compound & system & theory & remark & CBM depth below vacuum [eV] \\
\hline
zuktamrurite (FeP2) & (010) slab, 16.8 Å film & HSEsol & doubtful: the step to a band edge, which was taken from another method's bands, may not hold here & 4.9 \\
WMoTeSe3 & 2D sheet & optB88-vdW & doubtful & 5.3 \\